Compound & Symmetry & Method & Isotropic shear modulus μ (Hill approximation) [GPa] & Polycrystalline Young's modulus (Hill) [GPa] & Single-crystal elastic constant C11 [GPa] & Single-crystal elastic constant C12 [GPa] & Single-crystal elastic constant C13 [GPa] & Single-crystal elastic constant C33 [GPa] \\
\hline
BeCs4As2 & R-3m & SevenNet-0 (machine-learned potential) & 5.84 & 15.34 & 23.58 & 10.85 & 7.53 & 23.65 \\